{"formula": "Ti3MoRu2", "sg": "P4/mmm", "case": "Ag_Ru, 1 in 8", "xc": "MS0", "remark": "doubtful: it includes the strain energy of another functional's geometry", "energy of substitution [eV]": 1.8}
{"formula": "La2Sn2O7", "sg": "Fd-3m", "case": "Ca_La, 1 in 8", "xc": "PBEsol", "energy of substitution [eV]": 3.5}